Calculated properties

Nb4Mo3Cr [P4/mmm], Zr_{Nb} (8-fold site), 1/16 substitution by r2SCAN -> substitution energy 0.57 eV
Mn2IrCo2PtAl2 [P-4m2], Ru_{Ir}, 1/4 substitution by PET-OMat-S (machine-learned potential) -> substitution energy 0.62 eV
rhombohedral Bi2Se3 [R-3m], Ta substituting for Bi, 1 in 14 by MACE-MPA-0 (machine-learned potential) (remark: doubtful: it includes the strain energy of another functional's geometry) -> substitution energy -0.18 eV
Ti2Ge [P31m], Zn_{Ge} (site 1 of 2), 1/9 substitution by PET-OMat-S (machine-learned potential) -> substitution energy 1.81 eV
PtNiCu2 [I4/mmm], Rh_{Ni}, 1/8 substitution by MACE-MPA-0 (machine-learned potential) -> substitution energy 0.34 eV
Co3PdNi4 [Pmm2], Ga substituting for Co (next to 6 Co, 2 Ni and 4 Pd), 1 in 12 by MACE-MPA-0 (machine-learned potential) -> substitution energy -0.79 eV
LaSn2Sb [P4/mmm], Cd_{Sb}, 1/8 substitution by PBEsol -> substitution energy 0.33 eV
ordered Mg0.75Cd0.25O [Cmmm], In_{Cd}, 1/4 substitution by r2SCAN+SOC -> substitution energy 1.14 eV
Pb8Sn2S5Se5 [P-1], Ga_{Sn}, 1/4 substitution by LDA (remark: doubtful: it includes the strain energy of another functional's geometry) -> substitution energy 0.41 eV
γ-GaSe [R3m], Te_{Se} (site 2 of 2), 1/14 substitution by MACE-MPA-0+D3(BJ) (machine-learned potential) -> substitution energy 0.62 eV
ordered InP0.4As0.6 [C2], Te_{P}, 1/6 substitution by BLYP+D3(BJ) (remark: doubtful: it includes the strain energy of another functional's geometry) -> substitution energy 0.58 eV
Co5Ni3 [Cmmm], Rh_{Co} (site 1 of 3), 1/20 substitution by r2SCAN -> substitution energy 0.04 eV
ZrNb2CN2 [P-3m1], Hf substituting for Zr, 1 in 4 by r2SCAN+rVV10 -> substitution energy 0.02 eV
4H(a)-TaSe2, Pd_{Ta} (site 1 of 3), 1/16 substitution by r2SCAN+D3(BJ) (remark: doubtful: the cells may differ in a second way, such as a distortion that only some of them made, so their differences needn't come from the stated change) -> substitution energy 1.84 eV
HfTa2Nb3N6 [P-6m2], Zr_{Ta}, 1/8 substitution by PBEsol -> substitution energy -1.09 eV
HgZn2Te3 [Cc], Cu_{Zn} (site 2 of 2), 1/12 substitution by PBEsol -> substitution energy 1.01 eV